Computed values

Q: What does G0W0 from HSE06 give for GaAuTe2 (I-42d, No. 122) (start: HSE06)?
A: The least direct gap by G0W0 from HSE06 is 0.37 eV and the excess of the least direct gap over the band gap by G0W0 from HSE06 is 0.00 eV.

Q: What does G0W0 from HSE06 give for BaSe2 (C2/c)?
A: The least direct gap by G0W0 from HSE06 is 2.52 eV and the excess of the least direct gap over the band gap by G0W0 from HSE06 is 0.06 eV.

Task: estimate the G0W0 from HSE06 result for AlSi2P5 (P2_1, No. 4) (start: HSE06).
Answer: least direct gap by G0W0 from HSE06 1.40 eV and excess of the least direct gap over the band gap by G0W0 from HSE06 1.03 eV

Q: What does G0W0 from HSE06 give for Sr4N2IBr (R-3m)?
A: The least direct gap by G0W0 from HSE06 is 3.55 eV and the excess of the least direct gap over the band gap by G0W0 from HSE06 is 0.12 eV.

Task: estimate the G0W0 from HSE06 result for Ta2ThKN5 (P4/mmm, No. 123) (start: HSE06).
Answer: least direct gap by G0W0 from HSE06 0.59 eV and excess of the least direct gap over the band gap by G0W0 from HSE06 0.17 eV

Q: What does G0W0 from HSE06 give for ZnCsSb (P6_3/mmc, No. 194) (start: HSE06)?
A: The least direct gap by G0W0 from HSE06 is 1.38 eV and the excess of the least direct gap over the band gap by G0W0 from HSE06 is 0.00 eV.

Task: estimate the G0W0 from HSE06 result for AgKSe (P4/nmm, No. 129) (start: HSE06).
Answer: least direct gap by G0W0 from HSE06 1.92 eV and excess of the least direct gap over the band gap by G0W0 from HSE06 0.00 eV

Task: estimate the G0W0 from HSE06 result for SrHgO2 (R-3m) (start: HSE06).
Answer: least direct gap by G0W0 from HSE06 5.19 eV and excess of the least direct gap over the band gap by G0W0 from HSE06 0.21 eV

Task: estimate the G0W0 from HSE06 result for CsKH2 (R-3m) (start: HSE06).
Answer: least direct gap by G0W0 from HSE06 5.38 eV and excess of the least direct gap over the band gap by G0W0 from HSE06 0.08 eV

Q: What does G0W0 from HSE06 give for RbBiClF6 (Cm) (start: HSE06)?
A: The least direct gap by G0W0 from HSE06 is 6.31 eV and the excess of the least direct gap over the band gap by G0W0 from HSE06 is 0.00 eV.

Q: What does G0W0 from HSE06 give for AuKS (Cmcm, No. 63)?
A: The least direct gap by G0W0 from HSE06 is 4.11 eV and the excess of the least direct gap over the band gap by G0W0 from HSE06 is 0.25 eV.

Q: What does G0W0 from HSE06 give for BaPtF5 (P-1)?
A: The least direct gap by G0W0 from HSE06 is 5.82 eV and the excess of the least direct gap over the band gap by G0W0 from HSE06 is 0.05 eV.

Q: What does G0W0 from HSE06 give for AgAuF6 (Ia-3) (start: HSE06)?
A: The least direct gap by G0W0 from HSE06 is 2.13 eV and the excess of the least direct gap over the band gap by G0W0 from HSE06 is 0.10 eV.

Q: What does G0W0 from HSE06 give for PtBaF4 (I4/mcm, No. 140)?
A: The least direct gap by G0W0 from HSE06 is 6.72 eV and the excess of the least direct gap over the band gap by G0W0 from HSE06 is 0.00 eV.

Q: What does G0W0 from HSE06 give for Al2ScCON (R-3m, No. 166)?
A: The least direct gap by G0W0 from HSE06 is 2.81 eV and the excess of the least direct gap over the band gap by G0W0 from HSE06 is 1.17 eV.